Computed values

Q: What does r2SCAN+U give for MgCo2(PO4)2F2 (P-1)?
A: The net magnetization is 0.00 μB per atom.

Task: estimate the r2SCAN+U result for RbYMnWO<sub>6</sub> (P2<sub>1</sub>).
Answer: net magnetization 0.00 μB per atom